GdRuC (P-6m2, no. 187) | DFT (r2SCAN) | formation energy: -0.07 eV/atom